Crystal, System, Theory, Remark, Result
clean (10-10)-oriented GaN surface, "C atom (bonded to H, 2 C and Ru; C-C 1.42 to 1.52 Å, C-Ru 2.23 Å; one of 2 alike) of intact adsorbed RuCp2, θ = 1.01 nm⁻²", HSE06 ΔSCF on r2SCAN+rVV10 geometries, "its lab check passed, but had no case like this; partly dissociated, with a bond stretched by over 18%", "C 1s binding energy (referenced to the vacuum level of the adsorbate-free surface, calibrated to one measured line) 288.85 eV"
amorphous Al2O3 with 7.2 OH per nm², "C atom (in C12H33N4Zr; bonded to 3 H and C; C-C 1.51 Å) of reacted Zr(NEtMe)4 (turned into C12H33N4Zr (with H from the slab, on O)), coverage 0.45 per nm²", HSE06 ΔSCF on r2SCAN+rVV10 geometries, "its lab check passed, but had no case like this; one small patch, and a learned potential made the glass; the surface is metastable, as it has a lower form; other products may be lower", "C 1s binding energy (referenced to the vacuum level of the adsorbate-free surface, calibrated to one measured line) 290.54 eV"
"hydroxylated α-cristobalite SiO2(101) (single silanols, 4.9 OH/nm²)", "C atom (in a molecule with no bond to the surface; bonded to 4 C) of intact adsorbed dicobalt hexacarbonyl tert-butylacetylene, θ = 0.61 nm⁻²", r2SCAN ΔSCF on r2SCAN+rVV10 geometries, "its lab check passed, but had no case like this", "C 1s binding energy (referenced to the vacuum level of the adsorbate-free surface, calibrated to one measured line) 290.73 eV"
clean Cu(111), "C atom (in C8H13Pt; bonded to H, 2 C and Pt; one of 4 alike) of the adsorbed product of the step Pt(MeCp)Me3 → Pt(MeCp)Me2* + Me*, θ = 1.14 nm⁻²", PBEsol ΔSCF on r2SCAN+rVV10 geometries, "its lab check passed, but had no case like this; the product may have lower forms; the hole is probably overscreened in this small cell; a charge-transfer final state, so the main line may lie higher", BE(C 1s) relative to the Fermi edge with single-line experimental calibration 284.57 eV